[r²SCAN] LaNiAsO6 [P-6c2]: proportion of the positive part of the thermal expansion coefficient α at room temperature cancelled by phonons with Grüneisen parameter γ < 0, from the r2SCAN functional = 4 %, mean linear thermal expansion coefficient at room temperature within the full quasi-harmonic approximation (r2SCAN) = 4.3 ppm/°C
[r²SCAN+rVV10] Tl2BaSnTe4 [Ama2]: K0 = 25 GPa
[r²SCAN] Ba4Ca2NdAgHf8O24 [P1]: formation energy = -3.51 eV/atom
[PBEsol, with HSE06's band energies] wurtzite beryllium telluride [P63mc], carriers: holes: hole mobility μh along the most favorable axis, calculated with full matrix elements = 1000 cm²/Vs, in-plane hole mobility (ab plane of a tetragonal, trigonal or hexagonal crystal) = 1000 cm²/Vs, hole mobility parallel to the c axis of a uniaxial crystal = 390 cm²/Vs, p-type weighted mobility μp(md*/m0)^(3/2) = 180 cm²/Vs, momentum scattering time of holes = 180 fs, thermopower magnitude at a hole density of 10¹⁸ cm⁻³ from the same model = 320 uV/K
[r²SCAN+rVV10] NaBiSe2 [P41212]: formation energy = -0.83 eV/atom
[an optimally tuned hybrid (PBE-based)] InAl2F7 [Pmc21]: tuned amount of Fock exchange in the short range = 45.7 %, spatial spread of the Wannier orbital on which the hybrid functional is tuned = 4.75 Å²
[r²SCAN] silicon ditelluride (SiTe2) [P21/c]: volume per atom = 36.0 Å³ per atom
[r²SCAN] Zn2Ge3O8 [P4332]: modulus of rigidity (G) = 66 GPa, Young's modulus of elasticity = 175 GPa
[anisotropic Eliashberg theory in r²SCAN] Y3InN3 [P4/mmm], spin-orbit: if heavy: anisotropic Migdal–Eliashberg critical temperature Tc (r²SCAN, SOC-corrected where applicable) = 3.4 K
[r²SCAN] Zn3Ga9O16 [P-4m2]: K0 = 193 GPa
[r²SCAN] ThSi2-type BaGe2 [I41/amd], (110) surface: surface energy per unit area = 0.54 J/m2
[r²SCAN+rVV10] Ge2Se3 [R-3m], (0001) face: vacuum work function = 5.14 eV
[r²SCAN] Ca2ReC2 [Pnma], (112) face: vacuum work function = 2.97 eV
[r²SCAN] CaPdO3 [Cmcm]: calculated bandgap energy = 1.09 eV
[r²SCAN] Cu3TaTe3Se [R3m]: formation energy = -0.39 eV/atom
[HSE06] Fe2Ga3N5 [I-4m2]: calculated bandgap energy = 2.25 eV
[r²SCAN] GeN [Cmc21]: ion-clamped dielectric constant (r²SCAN) = 5.89
[the Bethe-Salpeter equation for an X-ray absorption spectrum (on r²SCAN's bands)] Ti3SnO8 [Immm] (remark: at one of O's 3 sites): BSE absorption cross-section at the first O K-edge peak = 1.39 Mb
[r²SCAN, for the best-conducting or the mean polarisation] LiPo4Te3 [Pbam], wavelength: 633, thickness: 10: lowest plasmon energy for the electric field along the most conductive direction or averaged over directions = 4.41 eV
[r²SCAN] BePdSe2 [P42/mmc]: net magnetic moment μ = 0.00 μ_B/atom
[vdW-DF-cx] BiScSe3 [R3m]: net magnetic moment μ = 0.00 μ_B/atom
[G0W0 from r²SCAN (with r²SCAN's spin-orbit coupling added)] Ga2Al2C3 [R-3m]: calculated smallest direct gap from G0W0 with spin-orbit coupling = 2.90 eV, calculated G0W0+SOC direct–fundamental gap difference = 1.62 eV
[r²SCAN] ordered Sc0.5Al0.5N [Pna21], (210) face: surface energy per unit area = 1.89 J/m2
[r²SCAN+U, with HSE06's ε∞] La2NiTiO6 [P21/c]: static dielectric constant = 128.0